Calculated properties

crystal & space group & case & theory & remark & maximum stable charge state [e] & lowest stable defect charge state [e] \\
\hline
ceria (CeO2) & Fm-3m & In on Ce's site & r2SCAN with HSE06 band edges & a further charge may be stable; this method missed its lab check & 2 & -1 \\
GeSi$_{3}$ & P-4m2, no. 115 & $\mathrm{K_{i}}$ center, alloy with ordered site occupancies & HSE06 & a lower state may be missing; this method missed its lab check & 1 & 0.00 \\